Calculated properties

We ran PET-OMAD-S+D3(BJ) (machine-learned potential) on SnHf<sub>2</sub>S<sub>4</sub>Se<sub>2</sub> (Cm, no. 8) and found that its atomic volume is 21.5 Å³/atom.
When Ti2SiGe (Cmmm) is calculated with rSCAN, the heat of formation is -0.51 eV per atom.